Computed values

According to DFT-r2SCAN, Re6CoNi [P-6m2] has a density of states within about 0.2 eV of the Fermi level of 0.785 states/eV per atom. At the DFT-HSE06 level, La2Zr2O7 [Fd-3m] (+1% biaxial strain in the (001) plane) shows a density of 5.991 g/cm³, a mean distance to the nearest neighbour of 2.170 Å, a shortest distance from O to its first shell of neighbours of 2.102 Å, a longest distance from O to its first shell of neighbours of 2.344 Å and a strain normal to the (001) plane of -0.779 %. When unstrained La2Zr2O7 (pyrochlore, Fd-3m) is measured, the density is 6.07 g/cm³ (single crystal, X-ray density, X-ray diffraction). At the G0W0+BSE level, benzonitrile (C7H5N) [Pc] shows a binding energy of the lowest direct exciton of 2.317 eV, an energy of the lowest bright exciton of 4.777 eV and a refractive index at 589 nm with excitons of 1.763. According to DFT-HSE06, SnPb2ZnTe4 [P2/m] has a theoretical band gap of 0.00 eV. According to MACE-MPA-0 (machine-learned potential), SnHg5Ca5Li [Imm2] has a volume of 26.5 Å³ per atom. According to PET-OMAD-S+D3(BJ) (machine-learned potential), Rb2InGaAs2O [Cm] (at 1 GPa) has a volume of 23.4 Å³ per atom. At the DFT-HSE06 level, TlFe5 [P4/mmm] shows a net moment of 2.37 μB per atom. According to DFT-PBEsol, MoTi2N3 [Immm] (at 3 gigapascals) has a volume of 9.4 Å³ per atom. At the DFT (LDA) level, AuAsF6 [Fm-3m] shows a volume of 17.0 Å³ per atom. At the DFT-PBEsol level, SnCu2S2Te [Imm2] shows a lowest optical phonon at the zone centre (negative if imaginary) of 54.98 cm⁻¹. According to HSEsol, Ca2Ga2O5 [Ima2] (+2.4% uniaxial strain along [010]) has a theoretical smallest direct gap of 3.679 eV and a median energy of the optical transitions of 10.66 eV. At the LAK level, MgSc2N [P63/mmc] (remark: doubtful: it includes the strain energy of another functional's geometry) shows an energy of formation of -1.00 eV per atom. At the DFT-r2SCAN level, Zr2O [P-3m1] shows a volume of 16.1 Å³ per atom. At the r2SCAN+D3(BJ) level, C6H6BFO2 [P2_1/c] (remark: doubtful) shows a mean electron mass of 2.81 electron masses. At the SevenNet-0+D3(BJ) (machine-learned potential) level, CaBa2O3 [P-3m1] shows a bulk modulus of 73 GPa. According to mBJ, Bi2SO5 [P1] (at 7.5 gigapascals) has a hole mass (harmonic mean over directions) of 1.721 m_e.